Simulation summary

Q: What does RPBE give for diffusion of the interstitial C along the (101)[010] symmetric tilt grain boundary in θ-CuAl2 (remark: not checked against measurements; a lower structure of the clean boundary exists)?
A: The point-defect segregation energy from bulk CuAl₂ (negative if exothermic) is -0.61 eV.